DFT results

Task: estimate the MACE-MPA-0 (machine-learned potential) result for the Mg2Zn2Se3Te (010) surface [Cm, monoclinic] (6.3 Å film).
Answer: surface energy 0.35 J/m²

Q: What does HISS give for the (100) surface of LaPtGe3 [P2/m] (12.7 Å film) (remark: doubtful: it includes the strain energy of another functional's geometry)?
A: The surface energy is 1.12 J/m².

Task: estimate the SOGGA result for the Ti3Co2Cu (110) surface [P4/mmm, tetragonal] (4.2 Å film) (remark: doubtful: it includes the strain energy of another functional's geometry).
Answer: surface energy 2.01 J/m²

Task: estimate the DFT-r2SCAN result for the CrRh2 (010) surface [Cmcm, orthorhombic] (6.8 Å film).
Answer: surface energy 2.98 J/m²

Q: What does PET-MAD-S 1.6 (machine-learned potential) give for the Mg4YAg (001) surface [Pmma, orthorhombic] (7.6 Å film)?
A: The surface energy is 0.98 J/m².

Q: What does SCAN+rVV10 give for the WZnAl2 (100) surface [I-4m2, tetragonal] (5.5 Å film) (remark: doubtful: it includes the strain energy of another functional's geometry)?
A: The surface energy is 2.66 J/m².

Task: estimate the DFT-HSE06 result for the ordered Hf0.5Zr0.5Ag (110) surface [P4mm, tetragonal] (7.3 Å film) (remark: doubtful: it includes the strain energy of another functional's geometry).
Answer: surface energy 1.71 J/m²

Task: estimate the MACE-MPA-0 (machine-learned potential) result for the HfZrCS (11-20) surface [R3m, rhombohedral] (8.4 Å film).
Answer: surface energy 1.97 J/m²

Task: estimate the N12 result for the (010) surface of La2IrPd [P21/m] (4.4 Å film) (remark: doubtful: it includes the strain energy of another functional's geometry).
Answer: surface energy 0.89 J/m²

Task: estimate the SevenNet-0 (machine-learned potential) result for the (010) surface of Co6Ni3Cu [Amm2] (12.3 Å film).
Answer: surface energy 2.03 J/m²

Task: estimate the BEEF-vdW result for the Zr5S2 (001) surface [C2/c, monoclinic] (6.4 Å film) (remark: doubtful: it includes the strain energy of another functional's geometry).
Answer: surface energy 1.57 J/m²

Task: estimate the PET-MAD-S 1.6 (machine-learned potential) result for the NbSn2 (100) surface [I4/mmm, tetragonal] (9.1 Å film).
Answer: surface energy 1.45 J/m²